Compound & Space group & experiment & Method & Formation energy [eV/atom] \\
\hline
pyrite iron disulphide & - & formation enthalpy -178.2 kJ/mol (pyrite, 298.15 K) & DFT (r2SCAN) & -0.51 \\
ScAuSi & F-43m & - & DFT (r2SCAN) & -0.73 \\